Formula, Space group, Case, Method, Result
PdPtSi2, Pmc21, on the lattice of PdNiSi2, PBE, mean distance to the nearest neighbour 2.394 Å; mean distance from the Pt site to its 10 nearest neighbours 2.597 Å
SiO2, P6222, +2.25% shear strain between [1-100] and [11-20], PBEsol, mean distance to the nearest neighbour 1.612 Å; shortest distance from Si to its first shell of neighbours 1.610 Å; longest distance from Si to its first shell of neighbours 1.615 Å
Hg6S5Te, P3m1, on the lattice of Cd6S5Te, PBEsol, mean distance to the nearest neighbour 2.551 Å; mean distance from the Hg site to its 4 nearest neighbours 2.577 Å
ScLuO3, P3m1, on the lattice of AlLuO3, PBEsol, mean distance to the nearest neighbour 2.077 Å; mean distance from the Sc site to its 4 nearest neighbours 2.072 Å
IrCo4Ni2, Cm, +3.6% shear strain between [100] and [010], LDA, mean distance to the nearest neighbour 2.406 Å; shortest distance from Ir to its first shell of neighbours 2.464 Å; longest distance from Ir to its first shell of neighbours 2.539 Å
TiSnSe4, -, "ultrathin sheet, biaxial strain ε_∥ = -1%", PBEsol, mean distance to the nearest neighbour 2.576 Å; height between the outermost atoms 3.183 Å; shortest distance from Sn to its first shell of neighbours 2.680 Å; longest distance from Sn to its first shell of neighbours 2.722 Å
BiSb3Te6, -, "ultrathin sheet, biaxial strain ε_∥ = +1%", PBEsol, mean distance to the nearest neighbour 3.017 Å; height between the outermost atoms 7.335 Å; shortest distance from Te to its first shell of neighbours 2.952 Å; longest distance from Te to its first shell of neighbours 3.206 Å
tetragonal ordered Hf0.5Ti0.5N, "P4/mmm, tetragonal", fixed HfZrN2 cell, PBEsol, mean distance to the nearest neighbour 2.261 Å; mean distance from the Ti site to its 6 nearest neighbours 2.262 Å
tetragonal niobium(V) fluoride, "I4/m, tetragonal", fixed BiF5 cell, PBE+D3(BJ), mean distance to the nearest neighbour 1.918 Å; mean distance from the Nb site to its 6 nearest neighbours 1.968 Å
cubic HfIn3N4, "Pm-3m, cubic", fixed HfTi3N4 cell, PBEsol, mean distance to the nearest neighbour 2.149 Å; mean distance from the In site to its 6 nearest neighbours 2.149 Å
orthorhombic Ag2CdTl, "Pmm2, orthorhombic", "ε = -3% along [100], all other strain components zero", PBE, mean distance to the nearest neighbour 2.994 Å; shortest distance from Cd to its first shell of neighbours 2.968 Å; longest distance from Cd to its first shell of neighbours 3.280 Å
In5GaSe6, -, "ultrathin sheet, biaxial strain ε_∥ = +2.4%", PBE, mean distance to the nearest neighbour 2.639 Å; height between the outermost atoms 5.185 Å; shortest distance from Se to its first shell of neighbours 2.535 Å; longest distance from Se to its first shell of neighbours 2.717 Å
monoclinic PdPt3Te4, "Cm, monoclinic", "biaxially strained by +2% in the (010) plane, cell otherwise fixed", PBE+D3(BJ), mean distance to the nearest neighbour 2.618 Å; shortest distance from Pd to its first shell of neighbours 2.630 Å; longest distance from Pd to its first shell of neighbours 2.739 Å
monoclinic Ag7CuNi4Sn4, "Pm, monoclinic", "biaxially strained by +2% in the (010) plane, cell otherwise fixed", PBE, mean distance to the nearest neighbour 2.710 Å; shortest distance from Ag to its first shell of neighbours 2.717 Å; longest distance from Ag to its first shell of neighbours 3.276 Å
monoclinic In5GaAl2N8, "Cm, monoclinic", "biaxially strained by -3.6% in the (001) plane, cell otherwise fixed", r2SCAN, mean distance to the nearest neighbour 1.956 Å; shortest distance from In to its first shell of neighbours 2.057 Å; longest distance from In to its first shell of neighbours 2.171 Å
Sc4SiOCl4, -, ultrathin sheet, PBEsol, mean distance to the nearest neighbour 2.467 Å; height between the outermost atoms 6.087 Å; lattice constant a 3.493 Å; lattice constant b 6.144 Å; mean distance from the Si site to its 6 nearest neighbours 2.527 Å